First-principles data

compound	space group	case	method	remark	result
(100) MoRu₄Al₃ surface	I4/mmm	6.4 Å thick	HSE06	-	D(E) averaged from about 0.2 eV below to about 0.2 eV above EF 0.458 states/eV per atom
TiNi₂Al₅	P2/m	In_Al center (site 3 of 4), on 1 of 20 sublattice sites	r2SCAN+rVV10	-	D(E) averaged from about 0.4 eV below to about 0.4 eV above EF 0.560 states/eV per atom
Au₄Si	C222₁	Ge_Si center, on 1 of 6 sublattice sites	HSE06	-	ΔE_sub 0.4 eV
(101̄0) TiNb₂C surface	P6₃/mmc	10.6 Å thick	r2SCAN	-	calculated band gap 0.0 eV
ordered CdSe₀.₆₂₅Te₀.₃₇₅	P3m1	neutral Vac_Se center (site 4 of 5), 48-atom cell, μi = μi(pure element)	PET-OMat-S (machine-learned potential)	-	formation energy 2.9 eV
Na₅H₄F	R3̄m	neutral Naᵢ center, 30-atom cell, μi = μi(pure element)	HSE06	doubtful: it includes the strain energy of another functional's geometry	formation energy 3.5 eV
PdPtGe	P31m	neutral Pt_Ge center (next to 3 Pd and 6 Pt), supercell size: 27 atoms	LDA	-	D(E) averaged from about 0.4 eV below to about 0.4 eV above EF 0.489 states/eV per atom
CoPt3Cu3	R3m	(11-20) surface, 6.6 Å film	r2SCAN	doubtful	E_surf 1.9 J m⁻²
Pd4Ag	Immm	-	r2SCAN	-	average volume per atom 15 Å3/atom
Sc6Sn2Si	P31m	Y substituting for Sc (12-fold site), 1 in 18	PBEsol	-	ΔE_sub 0.4 eV
xifengite (Fe₅Si₃)	-	Ir_Fe center (8-fold site), on 1 of 20 sublattice sites	PBEsol	-	D(E) averaged from about 0.4 eV below to about 0.4 eV above EF 0.849 states/eV per atom; degree of spin polarisation around EF -35.27 %; total spin moment ms of the cell 28.23 Bohr magnetons; max. atomic spin moment ms 1.800 Bohr magnetons
Ti₂SiN	P6₃/mmc	Sn_Si center, on 1 of 8 sublattice sites	vdW-DF2	-	D(E) averaged from about 0.4 eV below to about 0.4 eV above EF 0.500 states/eV per atom
(100) Mg₇InSn₂ surface	I4/mmm	4.8 Å thick	HSE06	doubtful: it includes the strain energy of another functional's geometry	E_surf 0.6 J m⁻²
Rh2AgSn2	-	(100) film, about 11 Å thick (on the ordered crystal's own axes), with Ir for the outermost Rh	PBEsol	-	D(E) averaged from about 0.2 eV below to about 0.2 eV above EF 0.556 states/eV per atom
Ag₄Mn₃Te₈	R3̄m	Al_Mn center, on 1 of 6 sublattice sites	HISS	-	total spin moment ms of the cell 18.61 Bohr magnetons; max. atomic spin moment ms 4.498 Bohr magnetons
ordered Cd₀.₁₂₅Hg₀.₁₂₅Zn₀.₇₅Te₀.₈₇₅Se₀.₁₂₅	Cm	-	MACE-MPA-0 (machine-learned potential)	-	transverse elastic wave velocity in the polycrystal 1.805 km/s; elastic Debye temperature θD 192.1 K
(100) Ti₅IrGa₂ surface	I4/mmm	11.3 Å thick	r2SCAN	-	electron work function 4.6 eV
CuInSn₂	P4/mmm	neutral Sn_Cu center, 32-atom cell, μi = μi(pure element)	MACE-MPA-0 (machine-learned potential)	-	formation energy 0.6 eV
(010) PdAu₄Al surface	Amm2	8.0 Å thick	HISS+SOC	-	D(E) averaged from about 0.2 eV below to about 0.2 eV above EF 0.348 states/eV per atom
ilmenite CdSnO3	R-3	neutral Sn-on-Cd antisite, 40-atom cell, from the pure elements	PBEsol	-	formation energy 0.3 eV
Ba2MgZn3Si4	P-4m2	Ga substituting for Zn (4-fold site), 1 in 12	PET-OMat-S (machine-learned potential)	-	ΔE_sub -0.1 eV
(001) Ni₃Sn surface	Pmmn	9.0 Å thick	r2SCAN	-	E_surf 1.4 J m⁻²
SrCa2Zn9	R-3m	-	PET-OMat-S (machine-learned potential)	-	enthalpy of formation -0.2 eV/atom
ordered Zn₀.₇₅Cd₀.₂₅S₀.₂₅Se₀.₅Te₀.₂₅	Pm	-	PBEsol	-	bulk modulus B0 59 GPa
(100) Rb₂CuAuCl₆ surface	I4/mmm	3.5 Å thick	PBEsol	-	calculated band gap 0.2 eV
half-Heusler ZrNiGe	F4̄3m	Sb_Ge center, on 1 of 8 sublattice sites	LDA	doubtful: it includes the strain energy of another functional's geometry	ΔE_sub 0.5 eV
ordered Hg₀.₅Zn₀.₅S₀.₅Se₀.₅	Cm	Cl_S center (next to 1 Hg and 3 Zn), on 1 of 9 sublattice sites	r2SCAN	-	a-axis length 7.073 Å; b lattice parameter 4.116 Å; lattice parameter c 20.72 Å; mean distance between the dopant and its 4 nearest neighbours 2.941 Å; relative change in volume per atom 2.943 %
In5P2Sb3	Immm	(010) surface, 5.8 Å film	r2SCAN+SOC	doubtful: it includes the strain energy of another functional's geometry	E_surf 0.3 J m⁻²
FrAg₂CuTeS	Cm	-	LMBJ	-	calculated band gap 2.3 eV
(100) MgPtPd₄ surface	Cmmm	7.8 Å thick	PBEsol	-	E_surf 1.9 J m⁻²
Hf₃Si	-	(111)-oriented film, roughly 7 angstroms thick	LDA	-	electron work function 4.4 eV
HfZr3N2	Amm2	(010) surface, 11.4 Å film	r2SCAN+SOC	doubtful: it includes the strain energy of another functional's geometry	E_surf 2.2 J m⁻²